Computed values

- orthorhombic La<sub>2</sub>NiIrC<sub>4</sub> (Pmm2, orthorhombic): r2SCAN+rVV10 volumetric mass density 8.32 g/cc, energy relative to competing phases 3 meV atom⁻¹, cohesive energy per atom 6.86 eV per atom, DOS at E<sub>F</sub> 0.28 per eV per atom
- rhombohedral LiTaS<sub>3</sub> (R3c, rhombohedral): r2SCAN volumetric mass density 4.92 g/cc, energy relative to competing phases 95 meV atom⁻¹, cohesive energy per atom 4.82 eV per atom
- AgScS2 (R-3m): r2SCAN volumetric mass density 4.63 g/cc, energy relative to competing phases 31 meV atom⁻¹
- YNb7Zn2 (P4/mmm): r2SCAN volumetric mass density 7.85 g/cc, energy relative to competing phases 69 meV atom⁻¹, cohesive energy per atom 5.26 eV per atom, DOS at E<sub>F</sub> 1.24 per eV per atom
- tetragonal Ni<sub>2</sub>BeP<sub>2</sub> (I4/mmm, tetragonal): r2SCAN volumetric mass density 5.07 g/cc, cohesive energy per atom 4.03 eV per atom, DOS at E<sub>F</sub> 0.379 per eV per atom
- orthorhombic VS<sub>3</sub> (Ama2, orthorhombic): r2SCAN volumetric mass density 2.37 g/cc, cohesive energy per atom 4.08 eV per atom
- Zr3GeO8 (I-42m): r2SCAN volumetric mass density 5.97 g/cc, cohesive energy per atom 6.91 eV per atom
- orthorhombic cesium telluride (Pnma, orthorhombic): r2SCAN+rVV10 volumetric mass density 4.48 g/cc, energy relative to competing phases -163 meV atom⁻¹, cohesive energy per atom 2.61 eV per atom [measured: density = 4.3 g/cm³ (pycnometric)]
- La2NiGa10 (I4/mmm): r2SCAN volumetric mass density 6.98 g/cc, energy relative to competing phases -10 meV atom⁻¹, cohesive energy per atom 3.69 eV per atom, DOS at E<sub>F</sub> 0.23 per eV per atom
- orthorhombic ordered Rb<sub>0.5</sub>Na<sub>0.5</sub>TaO<sub>3</sub> (Pmm2, orthorhombic): r2SCAN volumetric mass density 7.38 g/cc, cohesive energy per atom 6.33 eV per atom
- orthorhombic ThIr (Pnma, orthorhombic): r2SCAN volumetric mass density 14.97 g/cc, energy relative to competing phases 27 meV atom⁻¹, cohesive energy per atom 7.60 eV per atom, DOS at E<sub>F</sub> 0.58 per eV per atom
- hexagonal TaReSi (P-62m, hexagonal): r2SCAN volumetric mass density 14.84 g/cc, energy relative to competing phases 22 meV atom⁻¹, cohesive energy per atom 7.25 eV per atom, DOS at E<sub>F</sub> 0.73 per eV per atom
- cubic indium(I) tetrafluoroborate (F-43m, cubic): r2SCAN+rVV10 volumetric mass density 3.22 g/cc, cohesive energy per atom 4.73 eV per atom
- tetragonal SrSnN<sub>2</sub> (I-42d, tetragonal): r2SCAN+rVV10 volumetric mass density 5.81 g/cc, cohesive energy per atom 4.32 eV per atom
- wolframite-type gallium tantalate (P2/c, monoclinic): r2SCAN volumetric mass density 8.22 g/cc, energy relative to competing phases -15 meV atom⁻¹, cohesive energy per atom 6.38 eV per atom
- tetragonal titanyl sulfate (P4/n, tetragonal): r2SCAN+rVV10 volumetric mass density 3.44 g/cc, energy relative to competing phases 31 meV atom⁻¹, cohesive energy per atom 5.41 eV per atom [measured: TiO(SO4) (phase not stated): density = 2.96 g/cm³]